r2SCAN+rVV10 predicts that a surface Cu atom (bonded to 9 Cu, and to Al of the adsorbate; level with the adsorbate-free surface's top heavy atom; one of 2 alike) beside intact adsorbed AlMe2Cl on clean Cu(111) surface (at a coverage of 1.14/nm²) has a Cu-Cu bond length (min) of 2.50 Å, a maximum Cu–Cu bond length of 2.54 Å and a bond length between surface Cu and adsorbate Al of 2.64 Å.
LAK with a full core hole on r2SCAN geometries predicts that an O atom (neighbours Ga at 1.84 Å (which has 4 O), Ga at 1.88 Å (4 O), In at 2.25 Å (4 O)) in low-density amorphous structure of InGaZnO4 at 4.75 grams per cubic centimetre (undefected host, quenched structure no. 3, broadening width 1 eV, energies corrected to reproduce the experimental peak in ZnO) (remark: not checked against measurements; a learned potential made the glass) has an oxygen K-edge photoabsorption cross section at peak 1 of 2 of 1.24 Mb and a maximum cross-section σ_max of O K-edge absorption peak 2 of 2 of 0.87 Mb.
LAK on r2SCAN geometries predicts that an In atom (bonded to 6 O; 3.37 Å from the defect) at an O vacancy holding two H (charge 0; as two H on metals; the missing O was bonded to 2 In and 2 Zn; nearest metals Zn at 2.0 Å, In at 2.1 Å, In at 2.2 Å, Zn at 2.5 Å and Zn at 3.4 Å) in amorphous InGaZnO_x (In/Ga/Zn molar ratio 2/1/1) (remark: such values missed their lab check, which had only other elements; a learned potential made the glass) has a ¹¹⁵In C_Q of 191 MHz.
r2SCAN+rVV10 predicts that the band of the bend of CH bonded to three C (mixed with the motion of the slab's own bonds; 10 modes per cell) at the reacting site before the step C-H* + MoO2Cl2 → C-MoO2Cl* + HCl on H-terminated diamond(111) (one H per surface C atom) (cell covering 0.9 square nanometres) has a harmonic freq. (intensity-weighted avg.) of 1251 cm⁻¹ and a harmonic wavenumber after deuteration (H → D) of 1038 cm⁻¹.
RPBE ΔSCF on r2SCAN+rVV10 geometries predicts that an In atom (bonded to 3 Cl, and to Co and Si of the surface) of intact adsorbed InCl3 on pristine CoSi2(111) terminated by a complete Si–Co–Si triple layer (at a coverage of 0.91/nm²) (remark: its lab check passed, but had no case like this; its calibration, in a metal, may not carry over; at best metastable, as a reacted form is lower) has an In 3d5/2 binding energy (referenced to the Fermi level, calibrated to one measured line) of 444.62 eV.
HSE06 on r2SCAN geometries predicts that the 72 In atoms in amorphous In2O3 (defect-free, quenched sample 2) (remark: such values missed their lab check, which had only other elements; a learned potential made the glass) has a mean absolute C_Q(¹¹⁵In) (all sites) of 210 MHz, a mean absolute ¹¹⁵In C_Q of the 41 InO5 sites of 221 MHz and a mean absolute ¹¹⁵In C_Q of the 28 InO6 sites of 194 MHz.
harmonic transition-state theory on RPBE//rev-vdW-DF2 predicts that CCHCHCHC* → CHCHC* + CHC* on Al-terminated Al3Ti(110) has a log10 of the forward rate constant in s⁻¹ at 200 °C of 0.2, a log10 of the forward rate constant in s⁻¹ at 300 °C of 2.5, a log10 of the forward rate constant in s⁻¹ at 400 °C of 4.1 and a common logarithm of the rate constant of the back reaction in s⁻¹ per site, at 300 °C and unit coverages of 6.2.
DFT-LDA predicts that a 5-layer WSe2 slab with the stacking sequence AbA-BcB-AbA-CaC-AbA (site order: bottom to top, uppercase = anion) (remark: not checked against measurements) has a unit-cell parameter frozen at the single-layer value of 3.252 Å, an electrostatic potential offset between vacuum plateaus (top minus bottom) of -1.9 mV and an out-of-plane polarization P_2D (positive upward) of -0.017 pC/m.
PBE0-D3(BJ) on r2SCAN+rVV10 geometries predicts that one NO molecule in a-Si:H supercell of composition H12Si108 (hydrogen atomic fraction 10%) (lowest-energy interstitial site of one cell, centre 2.53 Å from the nearest pristine host atom, shortest contact with the host N···Si 2.02 Å) (remark: not checked against measurements; a learned potential made the glass; the search can miss sites where the gas takes an electron or reacts; for the intact gas, which may also react with the glass; the gas is partly an ion, which semilocal DFT favours) has a ΔE_sol (free gas → dissolved state, negative if exothermic) of 0.11 eV.
DFT-LDA gives wurtzite GaN co-doped with Mg (16.7% of cation sites) and Ta (8.33% of cation sites) (σ = 0, single SQS configuration, Ga36Mg8Ta4N48) (remark: not checked against measurements) a square of the thickness-mode electromechanical coupling factor kt of 3.8 %.
PBEsol ΔSCF on r2SCAN+rVV10 geometries predicts that a surface Al atom (bonded to 6 Ru and 3 Al, and to Cl of the adsorbate; level with the adsorbate-free surface's top heavy atom) beside reacted AlCl3 (split into AlCl2 (on Ru) and Cl (on Al and Ru)) on bare, unpassivated (110) RuAl (at a coverage of 1.00/nm²) (remark: its lab check passed, but had no case like this; its calibration, in a metal, may not carry over; other products may be lower) has an Al 2p3/2 binding energy (referenced to the Fermi level, calibrated to one measured line) of 72.49 eV.
DFT (PBEsol) gives a random distribution of Al on the Au sublattice of purple plague (space group Fm-3m, #225) (c = 5.8/100 per lattice site, or 17% relative to Au sites only) a root mean square deviation (RMSD) of atomic positions from the lattice sites of 0.04 Å and a largest principal strain against the perfect crystal at equal volume (in any cell, uncertain by up to 2 points) of 0.4 %.